DFT results

RPBE predicts that Ge diffusion along the Σ9 (221)[1-10] STGB in fcc Au (remark: the same calculation in r2SCAN missed its lab check; may depend on the cell's width) has an Em of the Ge interstitial/interstitialcy along [11-4] of 0.71 eV.